When AuCa2Ge in P21/m is calculated with DFT (r2SCAN), the 5d orbital population per Au atom (occupied states) is 9.8, the normalized first moment of the occupied Au 5d projected density of states about E_F is -4.71 eV, the 4s orbital population per Ge atom (occupied states) is 1.7, the normalized first moment of the occupied Ge 4s projected density of states about E_F is -8.09 eV, the 4p orbital population per Ge atom (occupied states) is 4.0 and the normalized first moment of the occupied Ge 4p projected density of states about E_F is -1.75 eV.

We ran DFT (r2SCAN) on Sn4IrLi in I4/mcm and found that its calculated band gap is 0.0 eV.